- Al2C3Ti5 MAX phase, at 300 K: r2SCAN meta-GGA (remark: metallic, and in good metals electrons carry most of the heat; the lattice part leaves out scattering by electrons, so may be too high) Wiedemann–Franz estimate of κ_e at room temperature 46 W/(m K), phonon thermal conductivity 28 W/(m K), lattice contribution to thermal conductivity in the isotopically pure limit 31 W/(m K), polycrystalline lattice thermal conductivity (100 nm grain size) 18 W/(m K), lattice thermal diffusivity α_L 12 mm²/s, constant-volume heat capacity 2.39 MJ/(m³ K), heat-capacity-weighted phonon–phonon linewidth in per cent of frequency 0.42
- BaLa2O5Zn [I4/mcm, #140], n-type carriers: HSE06 with spin–orbit coupling S (300 K, doping 1e+18 cm⁻³) -480 μV/K, S (300 K, doping 1e+19 cm⁻³) -285 μV/K, S (300 K, doping 1e+20 cm⁻³) -114 μV/K, S (300 K, doping 1e+21 cm⁻³) -25 μV/K
- C10H16Li4N2O10 [P-1, #2]: HSE06 hybrid DFT clamped-ion dielectric permittivity ε(∞) 2.41, optical index n 1.55, optical birefringence 0.097, below-bandgap Fresnel reflectance 0.047, electronic part of the polarisability (α_el) 26.7 Å³ per formula unit
- BiCeOS2 [P4/nmm, #129]: r2SCAN+rVV10 d_NN(Ce–O) 2.35 Å, d_NN(Bi–S) 2.55 Å
- SrNiTeO6 [P312], at 600 K: r2SCAN+U κ-weighted median phonon group velocity for transport along the least conductive direction 2.0 km s⁻¹, median heat-carrier lifetime in the least thermally conductive direction 6.4 ps
- AgCu2PS4 [Pmn21, #31]: r2SCAN with spin–orbit coupling Seebeck coefficient S (undoped, DOS scattering, 900 K) -665 μV/K
- W2Te3Se [Pm], at 600 K: r2SCAN+rVV10 median phonon MFP for thermal transport 31 nm, median group velocity v_g of the heat carriers 2.1 km s⁻¹, median phonon scattering time for heat-carrying modes 11 ps
- B2Mo2Ni [Immm, #71]: r2SCAN meta-GGA T_c using a Morel–Anderson pseudopotential μ* of 0.10 0.00 K, T_c using a Morel–Anderson pseudopotential μ* of 0.16 0.00 K
- SrBiSbO6 [P-31c]: r2SCAN meta-GGA volume per atom 15.3 Å³ per atom
- AlSb [P42/mnm, #136], at 300 K: r2SCAN+rVV10 a-axis κ_ph within one 100 nm crystallite 7.2 W/(m K), κ_L ∥ b (within one 100 nm grain) 7.2 W/(m K), phonon thermal conductivity in the c direction inside one 100 nm grain 10 W/(m K)
- NSe2 [P1, #1]: r2SCAN meta-GGA (remark: signs depend on the cell's orientation) SHG coefficient d12 -1.79 pm/V, SHG coefficient d31 1.05 pm/V, SHG coefficient d32 0.58 pm/V, SHG coefficient d11 0.16 pm/V
- AgDyTe2 [P-421m, #113]: r2SCAN with spin–orbit coupling (remark: The undoped crystal's own electrons and holes change the coefficient by 10 μV/K or more up to 10¹⁸ per cm³ at 900 K, and the second set's often at heavier doping and lower temperature too. Those values hang on the gap, and on giving electrons and holes the same relaxation time. r2SCAN usually makes a gap too narrow. In the DFT code and without spin-orbit coupling, HSE06 gives these bands a gap of 1.42 eV) S_undoped(600 K) 126 μV/K, S_undoped(900 K) 66 μV/K